Calculated properties

crystal & space group & system & theory & remark & result \\
\hline
SnZnCs$_{2}$Te$_{4}$ & I-42m, tetragonal & - & PBEsol & - & bulk modulus K 18 GPa \\
TiSi2-type Al$_{2}$Ru & - & (001)-oriented surface, 4.4 Å thick film & LDA & - & WF 4.57 eV \\
SrCu3Ge2 & C2/m & (100) surface, 21.3 Å film & HSE06 & doubtful: it includes the strain energy of another functional's geometry & E$_{surf}$ 1.03 J m⁻² \\
CdMgS$_{2}$ & R3m, rhombohedral & (11-20)-oriented surface, 10.2 Å thick film & HSE06 & - & theoretical lowest direct bandgap 3.179 eV \\